gaseous Rh(hfac)(CO), name: carbonyl(hexafluoroacetylacetonato)rhodium
functional: ωB97X-D3(BJ)
Hirshfeld charge on the Rh atom: 0.30 e
Hirshfeld charge on the hexafluoroacetylacetonato ligand: -0.28 e
Hirshfeld charge on the carbonyl ligand: -0.02 e

hexagonal GaN, fluorine substitutional on nitrogen, charge +1, spin 1/2, about Cs symmetry, nucleus: Ga with 3 N at 1.90 to 1.91 Å and 1 F at 2.07 Å, 3.44 Å from the atom with the most spin, mean of 2 alike
functional: HSE06
remark: this charge is never the stable one; the isotropic part lacks core polarization
principal ⁶⁹Ga hyperfine value (smallest in size): 46.7 MHz
principal ⁶⁹Ga hyperfine value (middle in size): 47.5 MHz
principal ⁶⁹Ga hyperfine value (largest in size): 74.5 MHz

a-HfO2 between two TiN(001) contacts (5.2 extra O/nm²), Si on Hf's site (3.1 Å into the amorphous HfO2 from the electrode's outer plane; nearest its centre are Si at 0.0 Å, O at 1.7 Å and O at 1.7 Å) in a stack
functional: PBEsol on r2SCAN geometries
remark: atoms' shifts narrowly missed their lab check; one small model of the interface; the stack has a lower, rebuilt form
initial-state O 1s binding-energy shift caused by the defect (one atom 1.7 Å from the defect's centre, the 3rd highest in value of 3 sorts there): 0.21 eV
initial-state O 1s binding-energy shift caused by the defect (one atom 1.7 Å from the defect's centre, the 2nd highest in value of 3 sorts there): 0.32 eV
initial-state O 1s binding-energy shift caused by the defect (one atom 1.7 Å from the defect's centre, the highest in value of 3 sorts there): 0.61 eV
initial-state O 1s binding-energy shift caused by the defect (mean over 2 atoms 1.8 Å from the defect's centre): 0.33 eV
initial-state Hf 4f binding-energy shift caused by the defect (one atom 3.1 Å from the defect's centre): 0.22 eV
initial-state Hf 4f binding-energy shift caused by the defect (one atom 3.2 Å from the defect's centre, the lower in value of 2 sorts there): 0.10 eV

HfO2:Ce (Pca2₁, Ce on 6.25% of cation sites), in-plane lattice fixed to the polar phase's (001) plane at -1% biaxial strain, most stable orientation of this phase, one Hf30Ce2O64 special quasirandom structure
functional: r²SCAN
remark: not checked against measurements
shortest edge of the pseudocubic cell: 5.007 Å
middle edge of the pseudocubic cell: 5.121 Å
longest edge of the pseudocubic cell: 5.216 Å

cubic CaF2, magnesium interstitial defect, Δμi = 0 for all elements, relative to the elemental phases
functional: HSE06
remark: a lower state may be missing; not checked against measurements
formation energy with Fermi level in mid gap: -0.95 eV
most stable charge with Fermi level in mid gap: 2 e
formation energy with Fermi level at valence band top (charge +2): -10.39 eV

C⁺ + F⁻ ion-pair channel in gas-phase electron–CF collisions
functional: CCSD(T)//ωB97X-D3(BJ)
remark: not checked against measurements
thermochemical threshold energy at 0 K: 13.46 eV

amorphous mixed oxide of indium, gallium and zinc in the atomic proportions 4:2:3, O atom (bonded to 2 In and 2 Zn; 3.34 Å from the defect) at an O vacancy holding one H (charge -1; as H on metal; the missing O was bonded to 2 In and 2 Ga; nearest metals In at 1.5 Å, Zn at 1.7 Å, In at 2.3 Å, Ga at 2.8 Å and Ga at 3.7 Å)
functional: r²SCAN
remark: such values missed their lab check; a learned potential made the glass; metals trap two of the electrons, and in HSE06 such forms are almost never as stable as charge +1
quadrupole coupling C_Q of ¹⁷O: -1.66 MHz
field-gradient asymmetry η: 0.76

Ir(211) surface step from IrO(acac)* to Ir(acac)* + O*, acac: acetylacetonate
functional: RPBE//rev-vdW-DF2
remark: this method puts whole depositions too far uphill
reaction energy (each species adsorbed separately): -0.60 eV